{"compound": "ruthenocene on a pristine RuAl(110) surface", "system": "molecular adsorption, coverage 1.00 nm⁻²", "method": "vdW-DF2", "remark": "the same calculation in r2SCAN+rVV10 missed its lab check; partly dissociated, with a bond stretched by over 18%; at best metastable, as a reacted form is lower in r2SCAN+rVV10", "adsorbate binding energy Eb (more negative = stronger binding) [eV]": -0.02}
{"compound": "bare TiN(100)", "system": "ordered monolayer of the thiol C11H22S (R-SH → RS* + ½ H2, R = undec-10-enyl), 3.2 molecules per nm², 2 per cell", "method": "rev-vdW-DF2", "remark": "not checked against measurements", "average reaction energy per adsorbate (uncoated surface and gas as reference, negative = favourable) [eV]": -2.00, "areal reaction energy ΔE/A (uncoated surface and gas as reference, ΔE < 0 favorable) [eV/nm²]": -6.4, "substrate workfunction (WF) before SAM deposition [eV]": 3.18}
{"compound": "an adlayer of MoCp on Si-terminated Mo5Si3(110)", "system": "1.01 nm² cell", "method": "r²SCAN+rVV10//rev-vdW-DF2", "remark": "not checked against measurements; may be too high, as it was run without spin", "mean energy of formation per adsorbate from Mo(s), CH₄(g) and H₂(g) at 1.0 per nm² [eV]": 4.78, "mean energy of formation per adsorbate from Mo(s), CH₄(g) and H₂(g) at 2.0 per nm² [eV]": 4.86, "mean energy of formation per adsorbate from Mo(s), CH₄(g) and H₂(g) at 3.0 per nm² [eV]": 4.98, "mean energy of formation per adsorbate from Mo(s), CH₄(g) and H₂(g) at 4.0 per nm² [eV]": 5.43}
{"compound": "amorphous Ta₂O₅ with 4.7 OH/nm²", "system": "reaction O-Hf(NMe2)3* + H2O → O-Hf(NMe2)2(OH)* + HNMe2 (co-reactant's ligand exchange; following O-H* + Hf(NMe2)4 → O-Hf(NMe2)3* + HNMe2; the grafted Hf is bonded to one O and one OH of the surface), 1.27 nm² supercell", "method": "r²SCAN+rVV10", "remark": "one patch of a glass that a learned potential made; other bonds change too; the starting surface has a lower form", "ZPE correction to the reaction energy, separated reactants → separated products [eV]": 0.14}
{"compound": "gas-phase dissociation PtCpMe3 → PtMe3 + Cp", "method": "PBE0-D3(BJ)//ωB97X-D3(BJ)", "remark": "not checked against measurements", "energy required to break the bond at T = 0 K [eV]": 3.14}
{"compound": "β-Si3N4(0001) with 6.0 NH2 and 6.0 NH per nm²", "system": "band of the wag of NH2 bonded to Hf and Si (the 2nd highest in wavenumber of 3 such; one mode per cell) at the reacting site after the step N-H* + HfCl4 → N-HfCl3* + HCl, 1.5 nm² cell", "method": "rev-vdW-DF2", "remark": "not checked against measurements; the product may have lower forms", "infrared intensity per cell for polarization perpendicular to the surface [km/mol]": 26}
{"compound": "CH₃* on Al-terminated D0₂₃ (tI16) ZrAl₃(110)", "method": "rev-vdW-DF2", "adsorption-induced change in zero-point energy [eV]": 0.13, "net QTAIM charge on the adsorbate [e]": -0.72, "Δφ on adsorption at 1.47 nm² per adsorbate [eV]": 0.09, "top harmonic vibrational frequency of the adsorbed species [cm^-1]": 3000}
{"compound": "splitting of surface-bound AlI₃ into surface-bound AlI₂ and I on the Al/Ni-terminated (110) face of NiAl already carrying 3.2 CH₂CHCH₂ adsorbates per square nanometer", "system": "supercell area of 0.94 nm²", "method": "harmonic transition-state theory on optB88-vdW//rev-vdW-DF2", "remark": "the same calculation in rev-vdW-DF2 missed its lab check on clean surfaces' barriers; the layer rearranges into a higher form than its reference, and a lower one may exist; the surface itself rearranges; may be too fast, as any rise to the separated fragments isn't counted", "log10 of the forward rate coefficient in s⁻¹ at 200 °C": 8.2, "log10 of the forward rate coefficient in s⁻¹ at 300 °C": 8.9, "log10 of the forward rate coefficient in s⁻¹ at 400 °C": 9.4}
{"compound": "reaction Ru(cymene)(tmm)* → Ru(CH2C(CH)CH2)(cymene)* + H* on Ru(0001) precovered with 3.8 NH per nm²", "system": "1.59 nm² cell, cymene: p-cymene, tmm: trimethylenemethane", "method": "harmonic transition-state theory on optB88-vdW//rev-vdW-DF2", "remark": "the same calculation in rev-vdW-DF2 missed its lab check on clean surfaces' barriers; may be too fast, as any rise to the separated fragments isn't counted", "log10 of the forward rate coefficient in s⁻¹ at 200 °C": 9.3, "log10 of the forward rate coefficient in s⁻¹ at 300 °C": 10.0, "log10 of the forward rate coefficient in s⁻¹ at 400 °C": 10.5}
{"compound": "PtAl₂", "space_group": "Fm3̄m", "system": "freestanding 0.47-nm-diameter nanowire oriented along the [100] direction, 6-atom Al₄Pt₂ repeat unit, axial transport at 300 K", "method": "PBEsol + non-self-consistent spin-orbit coupling on rescaled r²SCAN geometries", "remark": "not checked against measurements", "conductance in the ballistic limit (Fermi energy shifted by -0.2 eV) [G₀]": 1.01, "conductance in the ballistic limit (Fermi energy shifted by -0.1 eV) [G₀]": 1.35, "conductance in the ballistic limit (Fermi energy shifted by +0.1 eV) [G₀]": 1.61, "conductance in the ballistic limit (Fermi energy shifted by +0.2 eV) [G₀]": 1.05}
{"compound": "amorphous oxide of In and Zn in the atomic ratio 1:2", "system": "Zn atom (with a share of the trapped electrons; neighbours O at 2.01, 2.04 and 2.04 Å; nearest metal Zn at 2.45 Å; 1.74 Å from the defect) at an O vacancy holding one H (charge -1; as H on metal; the missing O was bonded to 4 Zn; nearest metals Zn at 1.7 Å, Zn at 1.7 Å, Zn at 1.9 Å, Zn at 2.3 Å and Zn at 3.2 Å)", "method": "HSE06 on r²SCAN geometries", "remark": "such values missed their lab check; a learned potential made the glass; it may ionize in a larger cell; metals trap two of the electrons, and in HSE06 such forms are almost never as stable as charge +1", "nuclear quadrupole coupling constant C_Q of ⁶⁷Zn [MHz]": -13.4, "EFG tensor asymmetry": 0.37}
{"compound": "hydroxylated monoclinic HfO₂(1̄11) surface (2.3 terminal OH/nm², 2.3 bridging OH/nm²)", "system": "surface Hf atom (bonded to 6 O, and to Cl of the adsorbate; 1.6 Å below the adsorbate-free surface's top heavy atom; one of 2 alike) beside intact adsorbed NbCl5, surface coverage 0.76 nm⁻²", "method": "HSE06 ΔSCF on r²SCAN+rVV10 geometries", "remark": "its lab check passed, but had no case like this; its calibration, in a metal, may not carry over; a bond of the surface opens; less sure for a transition metal in a compound", "Hf 4f7/2 BE (vs. E_vac of the adsorbate-free surface, one-point calibration to experiment) [eV]": 21.52}